compound	space group	functional	result
C8H18N2O4	C2/m, no. 12	HISS	theoretical smallest direct gap 7.783 eV
Fe2ZrGe	Fm-3m, no. 225	HSE06 hybrid DFT	theoretical smallest direct gap 1.867 eV; hole mass (harmonic mean over directions) 0.354 m_e